DFT results

| formula | symmetry | case | method | remark | result |
|---|---|---|---|---|---|
| trigonal MgCd5S4Te2 | P3m1, No. 156 | antimony-for-tellurium substitution (next to 4 Cd), 1 out of 8 | r²SCAN | doubtful: the moment doesn't fit the electron count, so bands are partly filled on this k-mesh | computed energy of the lowest unoccupied state relative to the highest occupied state 0.000 eV |
| monoclinic indium monotelluride | C2/m, No. 12 | lead-for-indium substitution (site 2 of 3), 1 out of 18 | r2SCAN+D3(BJ) | - | computed energy of the lowest unoccupied state relative to the highest occupied state 0.000 eV |
| monoclinic Pb3Sn2S3Se2 | Cm, No. 8 | - | LDA | doubtful: the cell's symmetry or starting geometry may have kept it from a lower structure | computed energy of the lowest unoccupied state relative to the highest occupied state 0.095 eV |
| tetragonal Rb2NaLiTe2 | P-4m2, No. 115 | antimony-for-tellurium substitution, 1 out of 8 | DD-RSH-CAM | - | computed energy of the lowest unoccupied state relative to the highest occupied state 1.477 eV; total spin moment per cell 1 Bohr magnetons; maximum spin magnetic moment on a single atom 0.490 Bohr magnetons |
| triclinic In3N2P | P1, No. 1 | oxygen-for-nitrogen substitution (site 3 of 4), 1 out of 8 | HSE | - | computed energy of the lowest unoccupied state relative to the highest occupied state 0.000 eV |
| triclinic Li6CuB4O10 | P1, No. 1 | neutral oxygen vacancy (site 8 of 10), periodic cell with 42 atoms | r2SCAN0 | - | computed energy of the lowest unoccupied state relative to the highest occupied state 4.911 eV; total spin moment per cell 2 Bohr magnetons; maximum spin magnetic moment on a single atom 0.756 Bohr magnetons |
| B8 magnesium telluride | - | tantalum-for-magnesium substitution, 1 out of 36 | DD-r2SCANH | - | computed energy of the lowest unoccupied state relative to the highest occupied state 1.020 eV; total spin moment per cell 3 Bohr magnetons; maximum spin magnetic moment on a single atom 1.735 Bohr magnetons |
| monoclinic Cd2Zn4S3Se3 | Pm, No. 6 | antimony-for-selenium substitution (site 2 of 3), 1 out of 6 | DD-r2SCANH | - | computed energy of the lowest unoccupied state relative to the highest occupied state 0.000 eV |
| orthorhombic In3Ga5P5As3 | Pmm2, No. 25 | neutral arsenic vacancy (next to 2 Ga and 2 In), periodic cell with 32 atoms | HSE | - | computed energy of the lowest unoccupied state relative to the highest occupied state 0.000 eV |
| orthorhombic arsenic pentaselenide | Fdd2, No. 43 | phosphorus-for-selenium substitution (next to 1 As and 1 Se), 1 out of 20 | M08-SO | - | computed energy of the lowest unoccupied state relative to the highest occupied state 3.516 eV |
| trigonal Sn3Ge8Si | P3m1, No. 156 | - | HSE | - | computed energy of the lowest unoccupied state relative to the highest occupied state 0.000 eV |
| Sb4Te3 | R-3m | S substituting for Te (3-fold site), 1 in 12 | MS-PBEl | - | computed energy of the lowest unoccupied state relative to the highest occupied state 0.000 eV |
| trigonal W2S3Te | P3m1, No. 156 | - | SCAN | - | computed energy of the lowest unoccupied state relative to the highest occupied state 0.000 eV |
| In3Ga2AlSb6 | Pm | - | BEEF-vdW | - | computed energy of the lowest unoccupied state relative to the highest occupied state 0.019 eV |
| monoclinic Ta2RuSi2 | C2/m, No. 12 | neutral tantalum vacancy, periodic cell with 30 atoms | r²SCAN | - | computed energy of the lowest unoccupied state relative to the highest occupied state 0.000 eV |
| monoclinic In8P6AsSb | Pm, No. 6 | neutral phosphorus vacancy (site 6 of 6), periodic cell with 32 atoms | GAM | - | computed energy of the lowest unoccupied state relative to the highest occupied state 0.000 eV |
| cubic NaBa4B3N6 | Im-3m, No. 229 | neutral interstitial nitrogen, periodic cell with 28 atoms | HSE | - | computed energy of the lowest unoccupied state relative to the highest occupied state 2.038 eV; total spin moment per cell 1 Bohr magnetons; maximum spin magnetic moment on a single atom 0.290 Bohr magnetons |
| metacinnabar (mercury sulfide) | - | lead-for-mercury substitution, x_Pb = 12.5% | r²SCAN | - | computed energy of the lowest unoccupied state relative to the highest occupied state 0.000 eV |
| orthorhombic Ga4AlAsSb4 | Imm2, No. 44 | neutral aluminum on the antimony site (site 1 of 4), periodic cell with 30 atoms | DD-RSH-CAM | - | computed energy of the lowest unoccupied state relative to the highest occupied state 0.000 eV |
| zinc-blende AlP | F-43m | Te substituting for Al, 6.25% Te | HSE | - | computed energy of the lowest unoccupied state relative to the highest occupied state 0.000 eV |
| tetragonal Li2TlAlSe4 | I-4, No. 82 | neutral aluminum vacancy, periodic cell with 40 atoms | HSE | - | computed energy of the lowest unoccupied state relative to the highest occupied state 0.994 eV; total spin moment per cell 1 Bohr magnetons; maximum spin magnetic moment on a single atom 0.332 Bohr magnetons |
| monoclinic Rb12In11GeAs12 | Cm, No. 8 | - | GGA-PBEsol | - | computed energy of the lowest unoccupied state relative to the highest occupied state 0.000 eV |
| trigonal In3AlAs2Sb2 | P3m1, No. 156 | tellurium-for-antimony substitution (site 2 of 2), 1 out of 8 | GGA-PBEsol | - | computed energy of the lowest unoccupied state relative to the highest occupied state 0.000 eV |
| Mn2CoAl | F-43m | Ag substituting for Mn (next to 4 Al and 4 Mn), 6.25% Ag | r²SCAN | - | computed energy of the lowest unoccupied state relative to the highest occupied state 0.000 eV |
| orthorhombic BeHg3Te4 | Amm2, No. 38 | silver-for-mercury substitution (site 2 of 2), 1 out of 12 | GGA-PBEsol | - | computed energy of the lowest unoccupied state relative to the highest occupied state 0.000 eV |
| TaP | I41md | Br substituting for P, 1 in 18 | rMS-RPBEl | - | computed energy of the lowest unoccupied state relative to the highest occupied state 0.000 eV |
| Pb2Sn2S3Se | P4mm | neutral S-on-Se antisite, 32-atom cell | HISS | - | computed energy of the lowest unoccupied state relative to the highest occupied state 0.908 eV |
| monoclinic Ga5Al3P8 | Pm, No. 6 | neutral aluminum vacancy (site 1 of 3), periodic cell with 32 atoms | DSH | doubtful: the run may have ended in a false, metastable or unconverged electronic or spin state | computed energy of the lowest unoccupied state relative to the highest occupied state 0.000 eV; total spin moment per cell 0.500 Bohr magnetons; maximum spin magnetic moment on a single atom 0.224 Bohr magnetons |
| lakargiite (calcium zirconate) | - | rhodium-for-calcium substitution, 1 out of 8 | HSE | - | computed energy of the lowest unoccupied state relative to the highest occupied state 2.969 eV; total spin moment per cell 3 Bohr magnetons; maximum spin magnetic moment on a single atom 2.198 Bohr magnetons |
| orthorhombic Sn2Ge3Si3 | Amm2, No. 38 | aluminum-for-tin substitution, 1 out of 8 | GGA-PBEsol | - | computed energy of the lowest unoccupied state relative to the highest occupied state 0.000 eV |
| monoclinic W4SiSe7 | Cm, No. 8 | dopants far apart | HSE | doubtful: the moment doesn't fit the electron count, so bands are partly filled on this k-mesh | computed energy of the lowest unoccupied state relative to the highest occupied state 0.000 eV; total spin moment per cell 2.498 Bohr magnetons; maximum spin magnetic moment on a single atom 0.251 Bohr magnetons |
| triclinic Nb3Te5 | P1, No. 1 | neutral tellurium vacancy (site 7 of 10), periodic cell with 32 atoms | GGA-PBEsol | - | computed energy of the lowest unoccupied state relative to the highest occupied state 0.000 eV |